Computed values

With r2SCAN, we obtain for quaternary Heusler MnCoNiSn (F-43m, no. 216) ((001) biaxial strain, ε = -0.5%) a density of states within about 0.2 eV of the Fermi level of 0.245 states/eV per atom, a mean Fermi velocity of 7.225 10⁵ m/s, a spin polarisation near the Fermi level of 25.56 %, a largest spin moment on one atom of 3.870 μB, an energy relative to the unstrained cell of 0.419 meV/atom and a mean in-plane stress, positive in tension of -0.966 GPa.